Simulation summary

## a-Si39C41N13O7 (2.547 g/cm3)
r2SCAN+rVV10 results
remark: a learned potential made the glass
modulus of elasticity in tension: 199 GPa
mean coordination number: 3.42
average bond length: 1.804 Å
formation energy per atom: -0.199 eV atom⁻¹
hydrostatic pressure P: -4.9 GPa

## Co64Fe11P25 metallic glass
r2SCAN results
remark: a learned potential made the glass
density: 7.757 g/cc
mean coordination number: 11.7
average bond length: 2.478 Å
formation energy per atom: -0.171 eV atom⁻¹

## Co60Zr15P25 metallic glass
r2SCAN results
remark: a learned potential made the glass
density: 7.504 g/cc
mean coordination number: 11.5
average bond length: 2.586 Å
formation energy per atom: -0.424 eV atom⁻¹

## a-Si0.54Al0.3B0.16O0.812N0.638
r2SCAN+rVV10 results
remark: a learned potential made the glass
density: 2.672 g/cc
modulus of elasticity in tension: 133 GPa
average cation coordination number: 3.84
average bond length: 1.699 Å
formation energy per atom: -2.04 eV atom⁻¹

## amorphous 84.4ZrO2·11.5TiO2·4.2La2O3
r2SCAN+rVV10 results
remark: a learned potential made the glass
density: 5.453 g/cc
modulus of elasticity in tension: 131 GPa
average cation coordination number: 6.60
average bond length: 2.157 Å
formation energy per atom: -3.64 eV atom⁻¹

## a-Si0.59Al0.41O0.701N0.729
r2SCAN+rVV10 results
remark: a learned potential made the glass
density: 2.913 g/cc
modulus of elasticity in tension: 181 GPa
average cation coordination number: 4.12
average bond length: 1.762 Å
formation energy per atom: -2.03 eV atom⁻¹

## amorphous As27Si18Te45.1Se9.9
HSE06 results
remark: a learned potential made the glass
computed E_gap (excl. tail states): 1.71 eV

## amorphous Si60B22Al18 oxide
r2SCAN with HSE06's shift results
remark: a learned potential made the glass
computed Tauc bandgap Eg: 7.26 eV
refractive index at a wavelength of 633 nm: 1.480

## amorphous Sn55Ga29Al16 oxide
r2SCAN with HSE06's shift results
remark: a learned potential made the glass
refractive index at a wavelength of 633 nm: 1.974

## amorphous 57TiO2·23ZrO2·20PbO
r2SCAN results
remark: a learned potential made the glass
static dielectric constant ε0: 25.8

## amorphous Ga46Zn37W17 oxide
r2SCAN results
remark: a learned potential made the glass
static dielectric constant ε0: 12.1

## amorphous 60.3SnO2·28.2In2O3·11.5WO3
r2SCAN+rVV10 results
remark: a learned potential made the glass
density: 6.734 g/cc
modulus of elasticity in tension: 109 GPa
average cation coordination number: 5.68
average bond length: 2.088 Å
formation energy per atom: -1.82 eV atom⁻¹

## amorphous 50SnO2·19In2O3·31GeO2
r2SCAN with HSE06's shift results
remark: a learned potential made the glass
computed Tauc bandgap Eg: 2.43 eV
refractive index at a wavelength of 633 nm: 2.027

## amorphous 68.4SiO2·31.6Al2O3
r2SCAN results
remark: a learned potential made the glass
static dielectric constant ε0: 5.67

## a-Ge27S73
r2SCAN+rVV10 results
remark: a learned potential made the glass
density: 2.474 g/cc
modulus of elasticity in tension: 11.0 GPa
mean coordination number: 2.54
average bond length: 2.209 Å
formation energy per atom: -0.225 eV atom⁻¹

## a-Ge17Sb11Te72
r2SCAN with HSE06's shift results
remark: a learned potential made the glass; this method failed a lab check: Tauc gap, between like materials
computed Tauc bandgap Eg: 0.759 eV

## amorphous 61.1SiO2·22.2Al2O3·16.7La2O3
HSE06 results
remark: a learned potential made the glass
computed energy gap including band tails: 5.66 eV

## a-Ge22Sb12Se66
r2SCAN with HSE06's shift results
remark: a learned potential made the glass; this method failed a lab check: Tauc gap, between like materials
computed Tauc bandgap Eg: 1.72 eV

## amorphous 84.2ZrO2·10.5SrO·5.3Ta2O5
r2SCAN+rVV10 results
remark: a learned potential made the glass
density: 5.645 g/cc
modulus of elasticity in tension: 119 GPa
average cation coordination number: 6.49
average bond length: 2.170 Å
formation energy per atom: -3.57 eV atom⁻¹

## a-Si0.65Ca0.35O1.023N0.418
r2SCAN+rVV10 results
remark: a learned potential made the glass
density: 2.816 g/cc
modulus of elasticity in tension: 102 GPa
average cation coordination number: 4.66
average bond length: 2.001 Å
formation energy per atom: -2.57 eV atom⁻¹

## a-Ge30Si10As11Te49
r2SCAN+D3 results
remark: a learned potential made the glass
formation energy per atom: 0.0527 eV atom⁻¹

## amorphous 69.9Al2O3·23SiO2·7.1Lu2O3
r2SCAN results
remark: a learned potential made the glass
static dielectric constant ε0: 8.72

## amorphous 95Ta2O5·5Y2O3
r2SCAN results
remark: a learned potential made the glass
static dielectric constant ε0: 20.0

## amorphous 78Ta2O5·22La2O3
r2SCAN results
remark: a learned potential made the glass
static dielectric constant ε0: 19.4